Simulation summary

formula & symmetry & case & method & result \\
\hline
Ca5Bi3F & I4/mcm & - & r²SCAN+rVV10 & nearest neighbours (Ca–F) 2.33 Å; nearest neighbours (Ca–Bi) 3.10 Å \\
PtRhRuTa & Pmmm, No. 47 & 99Ru Mössbauer spectroscopy & r2SCAN & isomer shift against Ru metal (Ru) -0.16 mm/s; quadrupole coupling (Ru) -0.26 mm/s; field gradient Vzz (Ru) -3.40 ×10²¹ V/m²; field gradient's asymmetry (Ru) 0.04 \\
MoZn$_6$ & Fm$\bar{3}$m, No. 225 & - & r2SCAN & plasma frequency 3.02 eV; rms Fermi velocity 3.72 ×10⁵ m/s; resistivity times mean free path 26.9 ×10⁻¹⁶ Ω m²; spin polarisation of current -10 % \\
AlSe$_2$TeY$_4$ & P2/m, No. 10 & - & r²SCAN+rVV10 & electrons per atom (filled shells, Te 5p) 4.5; band centre from the Fermi level (filled shells, Te 5p) -4.28 eV; electrons per atom (filled shells, Se 4p) 4.6; band centre from the Fermi level (filled shells, Se 4p) -4.85 eV \\
Ag$_2$Ca$_8$Cu & Cm, No. 8 & - & r2SCAN & plasma frequency 2.59 eV; rms Fermi velocity 3.25 ×10⁵ m/s; resistivity times mean free path 26.0 ×10⁻¹⁶ Ω m²; lowest plasma frequency 2.30 eV; highest plasma frequency 2.75 eV; resistivity times mean free path along best axis 23.9 ×10⁻¹⁶ Ω m² \\
AlCaNiSi$_2$ & I$\bar{4}$m2, No. 119 & - & r2SCAN & field gradient Vzz (Si) 1.70 ×10²¹ V/m²; field gradient's asymmetry (Si) 0.21 \\
Ca$_6$IrPtSr$_2$ & Fm$\bar{3}$m, No. 225 & 193Ir Mössbauer spectroscopy & r2SCAN & isomer shift against Ir metal (Ir) 2.57 mm/s; quadrupole splitting (Ir) 0.00 mm/s \\
BiGe$_3$Te$_4$Y$_8$ & R$\bar{3}$m, No. 166 & - & r²SCAN+rVV10 & unscreened plasma energy of free electrons 2.70 eV; least unscreened plasma energy over polarisations 2.63 eV; lowest plasmon 0.70 eV; width of clear window above plasmon 0.23 eV; sunlight absorbed by an opaque piece 63 %; daylight through a 10 nm film 39 % \\